DFT results

FrRhH4 in C2/c by r²SCAN + SOC → spin splitting ΔE_VB 0.00 meV, k-linear spin-splitting coefficient of the valence band 0.00 eV Å, spin-orbit-induced spin splitting in the conduction band 0.00 meV, spin-splitting strength α in the conduction band 0.00 eV Å
LiCa3PtO6 in R-3c by r²SCAN → Pt 5d orbital occupancy per atom 7.3, Pt 5d-band center vs. E_F (occupied states) -4.69 eV, O 2p orbital occupancy per atom 5.2, O 2p-band center vs. E_F (occupied states) -2.62 eV
CaPtP in I41md by r²SCAN → free-carrier plasma energy without interband screening 3.31 eV, minimum unscreened plasma energy over polarizations 2.35 eV, lowest-energy plasmon 14.57 eV, quasi-static Q_LSPR (−ε_1/ε_2) at 633 nm 0.46, percentage of solar radiation absorbed by an opaque slab 47 %, visible light transmittance of a 10 nm film 46 %
Ra2PBr in R-3m by r²SCAN+rVV10 shifted to the HSE06 gap → calculated energy difference ΔE (absorption onset minus band gap) 0.02 eV, energy at which direct absorption first reaches 10 per micrometre 2.65 eV, direct absorption coefficient at 589 nm 3.8 per μm, ideal solar conversion efficiency of a 0.5 micron thick PV cell without phonon-assisted absorption 23.4 %
Ca7Sn3O2 in Cmmm, 119Sn Mössbauer spectroscopy by r²SCAN → site-averaged isomer shift δ_IS (CaSnO3 or SnO2 reference) 1.84 mm/s
ScPSe in P4/nmm by r²SCAN → mean atomic volume 18.3 A^3/atom
Ta6Nb3Te2S3 in P21/m by r²SCAN → mean atomic volume 19.1 A^3/atom
Mn3F8 in Cc by r²SCAN+U+rVV10 → average Bader volume of Mn 9.0 Å^3, average Bader volume of F 14.4 Å^3
YRhSi2 in Cmcm by r²SCAN → mean atomic volume 17.7 A^3/atom
ordered Cs0.5Li0.5AmO2 in Cmcm by r²SCAN → saturation magnetization 1.07 T, Fermi-level spin polarization 100 %
LaScGa6 in P4/mmm by r²SCAN → calculated band gap E_g 0.00 eV
C14H10MnN6O4 in Cc by r²SCAN+rVV10 → Mn 3d orbital occupancy per atom 5.2, Mn 3d-band center vs. VBM (occupied states) -1.79 eV, C 2p orbital occupancy per atom 2.4, C 2p-band center vs. VBM (occupied states) -5.81 eV, O 2p orbital occupancy per atom 4.7, O 2p-band center vs. VBM (occupied states) -5.17 eV
K2PbRh2O6 in C2/m by r²SCAN → average net Bader charge per K atom 0.85 e, average net Bader charge per Pb atom 1.88 e, average net Bader charge per Rh atom 1.35 e, average net Bader charge per O atom -1.05 e
SrIr2In3 in Cmcm by r²SCAN → average Bader volume of Sr 20.0 Å^3, average Bader volume of Ir 24.8 Å^3, average Bader volume of In 21.3 Å^3
Ca2Zn5Ge in Cmcm by r²SCAN → average net Bader charge per Ca atom 1.38 e, average net Bader charge per Zn atom -0.32 e, average net Bader charge per Ge atom -1.17 e
Sr2RhO4 in I41/acd by r²SCAN → saturation magnetization 0.12 T, Fermi-level spin polarization -100 %